Calculations on a free pair of neutral potassium and manganese atoms (lowest state found, E(AB) − E(A) − E(B)) with scalar-relativistic PBE0 (remark: not checked against measurements) yield a pair potential V(r) at r = 3 Å of 0.139 eV and a pair potential V(r) at r = 3.25 Å of -0.086 eV.